DFT results

1. amorphous InGaZnO4 of low density (4.75 g/cm³), O atom (bonded to 2 In and 2 Zn; 2.95 Å from the defect) at an O vacancy holding one H (charge -1; as H on metal; the missing O was bonded to 3 In; nearest metals In at 2.0 Å, In at 2.2 Å, In at 2.3 Å, Ga at 3.2 Å and Zn at 3.6 Å): HSE06 on r2SCAN geometries (remark: such values missed their lab check; a learned potential made the glass; it may ionize in a larger cell; metals trap two of the electrons, and in HSE06 such forms are almost never as stable as charge +1; the sign means little, as η is near 1) oxygen-17 quadrupolar coupling C_Q -2.22 MHz